Task: estimate the HSE06 ΔSCF on r²SCAN+rVV10 geometries result for a surface Ga atom (bonded to 3 O, and to Cl of the adsorbate; level with the adsorbate-free surface's top heavy atom) beside reacted Cl2 (split into Cl (on O) and Cl (on Ga)) on pristine β-Ga2O3(010) (θ = 0.73 nm⁻²) (remark: its lab check passed, but had no case like this; the surface is metastable, as it has a lower form; its calibration, in a metal, may not carry over; other products may be lower).
Answer: Ga 2p3/2 binding energy (referenced to the vacuum level of the adsorbate-free surface, calibrated to one measured line) 1124.27 eV